Calculated properties

| compound | space group | system | functional | result |
|---|---|---|---|---|
| MgCdIn4O8 | F-43m | - | MACE-MPA-0+D3(BJ) (machine-learned potential) | bulk modulus 132 GPa |
| InGa2P2As | Imm2 | point defect Si_As, 1 in 5 | DFT (PBEsol) | substitution energy 1.4 eV |
| C | Ia-3 | Ga substituting for C, 1 in 32 | SCAN | net spin moment of the cell 1 μB; largest spin moment on one atom 0.229 μB |
| ordered Al0.25Ga0.75Te0.25Se0.25S0.5 | - | 2D sheet | DFT (r2SCAN) | mean in-plane Young's modulus of the sheet 76.98 N/m; energy of mixing from Ga4TeSeS2 and Al4TeSeS2 as such sheets -30.39 meV/atom |
| LiAlO2 | P41212 | (001) surface, 9.4 Å film | PW91 | ionization potential 6.4 eV |
| aluminum chloride | C2/m | 2D sheet, 4 layers | PBE0@PBE | calculated smallest direct gap 7.572 eV |
| Cs3KSe6 | Cm | - | DFT (PBE) | density 3.892 g/cm³; mean distance to the nearest neighbour 2.868 Å; lattice constant a 11.84 Å; lattice constant b 7.912 Å; lattice constant c 8.302 Å; β of the conventional cell 90.05 ° |
| Li4AgCuBi2 | R3m | point defect Sn_Bi (next to 3 Ag, 1 Cu and 10 Li), 25% Sn | LDA (VWN) | density of states within about 0.4 eV of the Fermi level 0.128 states/eV per atom |
| ordered In0.4Ga0.2Al0.4As | R3m | - | DFT (PBE) | formation energy -0.3 eV per atom |
| ordered In0.75Ga0.25P0.25As0.5Sb0.25 | Pm | - | MACE-MPA-0 (machine-learned potential) | longitudinal speed of sound in a polycrystal 4.000 km/s; transverse speed of sound in a polycrystal 2.094 km/s; elastic Debye temperature 227.7 K |
| ordered Sc0.5Al0.5N | R-3m | - | DFT (PBEsol) | lattice constant a 3.023 Å; lattice constant c 29.54 Å; density 4.260 g/cm³; mean distance to the nearest neighbour 2.120 Å; shortest distance between two atoms 2.077 Å |
| TiVWN3 | Amm2 | - | DFT (PBE) | formation energy -1.0 eV per atom |